{"formula": "stannous sulfide (SnS)", "sg": "P2_12_12_1, No. 19", "case": "(0 1 0) face, 14.8 Å thick film", "xc": "HISS", "conduction band minimum below the vacuum level [eV]": 3.72, "experiment": "SnS (Pnma): electron affinity 3.65 eV (single crystal, 300 K, XPS and IPES)"}
{"formula": "LiH3N3C3O3Cl", "sg": "R3m", "case": "S substituting for Cl, 1 in 4", "xc": "optB88-vdW", "total spin magnetic moment of the cell [μB]": 1, "maximum site-projected spin moment [μB]": 0.506}
{"formula": "Ti4VGe3", "sg": "I4/mcm, No. 140", "case": "(1 0 1) face, 11.1 Å thick film", "xc": "DFT-PBEsol", "DOS within ~0.2 eV of E_F [states/eV per atom]": 1.061}
{"formula": "BaSi4O9", "sg": "P-6c2", "case": "W substituting for Si (4-fold site), 1 in 8", "xc": "DFT (r2SCAN)", "total spin magnetic moment of the cell [μB]": 2, "maximum site-projected spin moment [μB]": 0.955}
{"formula": "Zr6MoAg", "sg": "C2/m, No. 12", "case": "(1 0 0) face, 7.0 Å thick film", "xc": "DFT (LDA)", "remark": "doubtful: it includes the strain energy of another functional's geometry", "surface energy σ [J/m²]": 1.85}
{"formula": "IrB3", "sg": "P6_3/mmc, No. 194", "case": "B-site Al (6-fold site), site fraction 1/54", "xc": "DFT (r2SCAN)", "a-axis length [Å]": 2.953, "unit-cell edge length c [Å]": 9.195, "doped-site bond distance d_avg, averaged over the 6 nearest neighbours [Å]": 2.082, "volume change per atom [%]": 1.775}
{"formula": "MoW3O12", "sg": "Cm, No. 8", "xc": "rev-vdW-DF2", "remark": "doubtful", "electron band mass [mₑ]": 0.53}
{"formula": "YTiGe", "sg": "I4/mmm, No. 139", "xc": "DFT (LDA)", "DOS within ~0.2 eV of E_F [states/eV per atom]": 1.706, "maximum site-projected spin moment [μB]": 0.000}
{"formula": "SrHOI", "sg": "C2/m", "xc": "DFT (r2SCAN)", "heat of formation [eV per atom]": -2.10}
{"formula": "Ni5Ge", "sg": "Cmmm, No. 65", "case": "(0 1 0) face, 5.2 Å thick film", "xc": "DFT-PBEsol", "work function Φ [eV]": 5.07}
{"formula": "Cs2KIrF6", "sg": "Fm-3m, No. 225", "case": "(1 1 0) face, 12.8 Å thick film", "xc": "r2SCAN+SOC", "valence band maximum below the vacuum level [eV]": 3.77}
{"formula": "Ge6SSe3Te2", "sg": "P1", "case": "neutral S interstitial, 36-atom cell, from the pure elements", "xc": "DFT (r2SCAN)", "remark": "doubtful: it includes the strain energy of another functional's geometry", "E_f [eV]": 1.79}
{"formula": "Y2CoZn", "sg": "P4/mmm, No. 123", "case": "(1 1 0) face, 4.8 Å thick film", "xc": "DFT-PBEsol", "remark": "doubtful", "DOS within ~0.2 eV of E_F [states/eV per atom]": 1.003}
{"formula": "Cr3Fe3GeAs2", "sg": "P31m, No. 157", "xc": "DFT (r2SCAN)", "DOS within ~0.4 eV of E_F [states/eV per atom]": 0.996, "spin polarization near the Fermi level [%]": -11.09, "maximum site-projected spin moment [μB]": 2.792}
{"formula": "MoPd2", "sg": "Cmcm", "case": "(100) surface, 12.3 Å film", "xc": "hybrid DFT (HSE06)", "calculated electronic band gap [eV]": 0.00}
{"formula": "BaCoTaO5", "sg": "C2/c, No. 15", "case": "neutral H interstitial, cell size N_atoms = 32", "xc": "r2SCAN+rVV10", "total spin magnetic moment of the cell [μB]": 15, "maximum site-projected spin moment [μB]": 2.854}
{"formula": "La2Pd6Zn", "sg": "P-3m1, No. 164", "case": "(10-11) face, 7.6 Å thick film", "xc": "DFT (LDA)", "remark": "doubtful: it includes the strain energy of another functional's geometry", "surface energy σ [J/m²]": 1.43}
{"formula": "ceria (ceric oxide)", "sg": "Fm-3m, No. 225", "case": "neutral missing O atom, cell size N_atoms = 48", "xc": "DFT (r2SCAN)", "total spin magnetic moment of the cell [μB]": 2, "maximum site-projected spin moment [μB]": 0.170}
{"formula": "Zr4PdAg", "sg": "P4/mmm, No. 123", "case": "neutral Pd antisite on the Ag site, cell size N_atoms = 24", "xc": "DFT (r2SCAN)", "DOS within ~0.4 eV of E_F [states/eV per atom]": 0.616}
{"formula": "ErPd2In", "sg": "Fm-3m", "xc": "DFT-PBEsol", "DOS within ~0.2 eV of E_F [states/eV per atom]": 2.139, "average Fermi velocity [10⁵ m/s]": 1.849, "spin polarization near the Fermi level [%]": -76.59, "maximum site-projected spin moment [μB]": 2.608}
{"formula": "Mg2ZnCdS4", "sg": "Cm, No. 8", "xc": "DFT-PBEsol", "electron band mass [mₑ]": 0.21}
{"formula": "Ba6SiGeO2", "sg": "I-42m", "xc": "LAK", "remark": "doubtful: it includes the strain energy of another functional's geometry", "heat of formation [eV per atom]": -1.39}
{"formula": "VRu2Zn", "sg": "P4/mmm, No. 123", "case": "neutral missing Zn atom, 32-atom cell, μ_i = μ_i(pure element)", "xc": "DFT (r2SCAN)", "E_f [eV]": 2.80}
{"formula": "TiNbGaAl", "sg": "Pmmm", "case": "Sn substituting for Al, 1 in 8", "xc": "MS-B86bl", "DOS within ~0.4 eV of E_F [states/eV per atom]": 0.536}